PBEsol+DMFT predicts that SnSiCo6Ge4 (space group P6/mmm) has a largest long-lived d-shell local moment in the paramagnetic state of 0.093 μB, a maximum equal-time d-shell moment of 1.377 μB and a mass enhancement m*/m of 1.263.
mTASK gives substitutional phosphorus on the sulfur site (site 1 of 6) in TiZrHfS6 (space group P3m1) (1 in every 24 substituted) (remark: doubtful: the moment doesn't fit the electron count, so bands are partly filled on this k-mesh) a net magnetic moment of the simulation cell (spin only) of 0.556 μB and a maximum site-projected spin moment of 0.124 μB.
DFT (r2SCAN) predicts that Cu2Pd3Mg(10-10) (space group P-3m1) (14.7 Å thin film) has a surface energy per unit area of 1.73 J/m².
HSE03 gives a neutral nickel monovacancy in Ni2CoTi2Si10 (space group R-3m) (45-atom supercell) a near-Fermi-level density of states (DOS, window half-width ≈ 0.4 eV) of 0.254 states/eV per atom.
SCAN+rVV10 gives CuNiCo(100) (space group P4/nmm) (4.9 Å thin film) a vacuum work function of 4.44 eV.
SevenNet-0 (machine-learned potential) predicts that LaRhPdSbAs (space group P4/nmm) has a lowest optical-branch frequency at the BZ center (negative for an imaginary mode) of 23.31 cm-1.
hybrid DFT (HSE06) gives a neutral La vacancy in RbK2LaBr6 (space group R3) (40-atom cell, from the pure elements) (remark: doubtful: it includes the strain energy of another functional's geometry) a formation energy E_f of 11.83 eV.
DFT-PBEsol gives a neutral Sn vacancy (next to 2 Ge and 2 Sn) in Si2GeSn (space group Pmm2) (32-atom cell) a near-Fermi-level density of states (DOS, window half-width ≈ 0.4 eV) of 0.189 states/eV per atom.
DFT (LDA) predicts that MgSrBa2(110) (space group P4mm) (9.0 Å thin film) (remark: doubtful: it includes the strain energy of another functional's geometry) has a surface energy per unit area of 0.57 J/m².
hybrid DFT (HSE06) gives Cd2SnGeP2As2 (space group C2) a formation energy from the elements of -0.17 eV per atom.
revPBE0 predicts that Hf2N2O (space group I4/mmm) has a calculated largest spacing between adjacent energy levels near the Fermi level of 3.775 eV and a calculated E_LUMO − E_HOMO of 3.775 eV.
DFT-PBEsol gives Bi substituting for Te (site 1 of 2) in Li2In2STe3 (space group C2) (1 in 12) a net magnetic moment of the simulation cell (spin only) of 1 μB and a maximum site-projected spin moment of 0.325 μB.